With HSE, we obtain for In2GeS4 (C2/m) a HSE06 Fermi surface complexity factor for electrons of 2.9, an effective mass m* of electrons along the axis of smallest mass from the HSE06 hybrid functional of 0.18 mₑ, an effective mass m* of electrons along the axis of largest mass from the HSE06 hybrid functional of 0.43 mₑ, a minimum same-k energy spacing from the lowest conduction band to the next near the conduction band minimum in HSE06 of 0.97 eV, an assured electron complexity factor (HSE06) of 2.8 and an assured electron DOS mass mde calculated with the HSE06 hybrid functional of 0.53 mₑ.

With HSE, we obtain for scheelite SrWO4 a HSE06 Fermi surface complexity factor for electrons of 1.2, an effective mass m* of electrons along the axis of smallest mass from the HSE06 hybrid functional of 2.45 mₑ, an effective mass m* of electrons along the axis of largest mass from the HSE06 hybrid functional of 9.61 mₑ, a minimum same-k energy spacing from the lowest conduction band to the next near the conduction band minimum in HSE06 of 0.00 eV, an assured electron complexity factor (HSE06) of 1.2 and an assured electron DOS mass mde calculated with the HSE06 hybrid functional of 3.19 mₑ.

Calculations on ThZnAsN (P4/nmm) with HSE yield a HSE06 Fermi surface complexity factor for electrons of 1.3, an effective mass m* of electrons along the axis of smallest mass from the HSE06 hybrid functional of 0.19 mₑ, an effective mass m* of electrons along the axis of largest mass from the HSE06 hybrid functional of 0.82 mₑ, a minimum same-k energy spacing from the lowest conduction band to the next near the conduction band minimum in HSE06 of 0.36 eV, an assured electron complexity factor (HSE06) of 1.3 and an assured electron DOS mass mde calculated with the HSE06 hybrid functional of 0.29 mₑ.

Calculations on BaAg2SiS4 (I222) with HSE yield a HSE06 Fermi surface complexity factor for electrons of 1, an effective mass m* of electrons along the axis of smallest mass from the HSE06 hybrid functional of 0.22 mₑ, an effective mass m* of electrons along the axis of largest mass from the HSE06 hybrid functional of 0.42 mₑ, a minimum same-k energy spacing from the lowest conduction band to the next near the conduction band minimum in HSE06 of 1.37 eV, an assured electron complexity factor (HSE06) of 1 and an assured electron DOS mass mde calculated with the HSE06 hybrid functional of 0.29 mₑ.

Calculations on AgMg2GaTe4 (I-42m) with HSE yield a HSE06 Fermi surface complexity factor for electrons of 1, an effective mass m* of electrons along the axis of smallest mass from the HSE06 hybrid functional of 0.18 mₑ, an effective mass m* of electrons along the axis of largest mass from the HSE06 hybrid functional of 0.20 mₑ, a minimum same-k energy spacing from the lowest conduction band to the next near the conduction band minimum in HSE06 of 0.82 eV, an assured electron complexity factor (HSE06) of 0.9 and an assured electron DOS mass mde calculated with the HSE06 hybrid functional of 0.17 mₑ.

Calculations on TmZnAsO (P4/nmm) with HSE (remark: without spin-orbit coupling) yield a HSE06 Fermi surface complexity factor for electrons of 1.2, an effective mass m* of electrons along the axis of smallest mass from the HSE06 hybrid functional of 0.26 mₑ, an effective mass m* of electrons along the axis of largest mass from the HSE06 hybrid functional of 1.14 mₑ, a minimum same-k energy spacing from the lowest conduction band to the next near the conduction band minimum in HSE06 of 0.06 eV, an assured electron complexity factor (HSE06) of 1.2 and an assured electron DOS mass mde calculated with the HSE06 hybrid functional of 0.34 mₑ.

With HSE, we obtain for AuAlTe2 (I-42d) a HSE06 Fermi surface complexity factor for electrons of 0.9, an effective mass m* of electrons along the axis of smallest mass from the HSE06 hybrid functional of 0.09 mₑ, an effective mass m* of electrons along the axis of largest mass from the HSE06 hybrid functional of 0.10 mₑ, a minimum same-k energy spacing from the lowest conduction band to the next near the conduction band minimum in HSE06 of 1.07 eV, an assured electron complexity factor (HSE06) of 0.9 and an assured electron DOS mass mde calculated with the HSE06 hybrid functional of 0.09 mₑ.

With HSE, we obtain for herzenbergite (SnS) a HSE06 Fermi surface complexity factor for electrons of 2.2, an effective mass m* of electrons along the axis of smallest mass from the HSE06 hybrid functional of 0.18 mₑ, an effective mass m* of electrons along the axis of largest mass from the HSE06 hybrid functional of 0.48 mₑ, a minimum same-k energy spacing from the lowest conduction band to the next near the conduction band minimum in HSE06 of 0.79 eV, an assured electron complexity factor (HSE06) of 2.2 and an assured electron DOS mass mde calculated with the HSE06 hybrid functional of 0.42 mₑ.

Calculations on Mg2SnGeP4 (I-4) with HSE yield a HSE06 Fermi surface complexity factor for electrons of 1.7, an effective mass m* of electrons along the axis of smallest mass from the HSE06 hybrid functional of 0.41 mₑ, an effective mass m* of electrons along the axis of largest mass from the HSE06 hybrid functional of 0.49 mₑ, a minimum same-k energy spacing from the lowest conduction band to the next near the conduction band minimum in HSE06 of 0.10 eV, an assured electron complexity factor (HSE06) of 1.1 and an assured electron DOS mass mde calculated with the HSE06 hybrid functional of 0.42 mₑ.

With HSE, we obtain for In3SnI5 (P2_12_12_1) a HSE06 Fermi surface complexity factor for electrons of 2.4, an effective mass m* of electrons along the axis of smallest mass from the HSE06 hybrid functional of 0.63 mₑ, an effective mass m* of electrons along the axis of largest mass from the HSE06 hybrid functional of 1.53 mₑ, a minimum same-k energy spacing from the lowest conduction band to the next near the conduction band minimum in HSE06 of 0.03 eV, an assured electron complexity factor (HSE06) of 1.8 and an assured electron DOS mass mde calculated with the HSE06 hybrid functional of 1.44 mₑ.

Calculations on BaAu2SiSe4 (I222) with HSE yield a HSE06 Fermi surface complexity factor for electrons of 1, an effective mass m* of electrons along the axis of smallest mass from the HSE06 hybrid functional of 0.22 mₑ, an effective mass m* of electrons along the axis of largest mass from the HSE06 hybrid functional of 0.40 mₑ, a minimum same-k energy spacing from the lowest conduction band to the next near the conduction band minimum in HSE06 of 1.06 eV, an assured electron complexity factor (HSE06) of 1 and an assured electron DOS mass mde calculated with the HSE06 hybrid functional of 0.28 mₑ.

Calculations on Ag2HgGeTe4 (I-4) with HSE yield a HSE06 Fermi surface complexity factor for electrons of 0.8, an effective mass m* of electrons along the axis of smallest mass from the HSE06 hybrid functional of 0.05 mₑ, an effective mass m* of electrons along the axis of largest mass from the HSE06 hybrid functional of 0.05 mₑ, a minimum same-k energy spacing from the lowest conduction band to the next near the conduction band minimum in HSE06 of 1.83 eV, an assured electron complexity factor (HSE06) of 0.8 and an assured electron DOS mass mde calculated with the HSE06 hybrid functional of 0.04 mₑ.